transition-state theory on optB88-vdW//r2SCAN+rVV10 run on amorphous HfO2 with 6.7 OH per nm², carrying the product of O-H* + Mo(NMe2)4 → O-Mo(NMe2)3* + HNMe2, reaction Mo(NMe2)3* + H2 → MoH(NMe2)2* + HNMe2, 1.19 nm² cell, gas at 10 Pa (remark: not checked against measurements; one patch of a glass that a learned potential made; the precursor's own reaction is doubtful) finished: log10(r_net / s⁻¹) per site at 150 °C, competing reactions neglected = -5.9, log10(r_net / s⁻¹) per site at 250 °C, competing reactions neglected = -4.3, log10(r_net / s⁻¹) per site at 350 °C, competing reactions neglected = -3.2, log10(r_net / s⁻¹) per site at 450 °C, competing reactions neglected = -2.3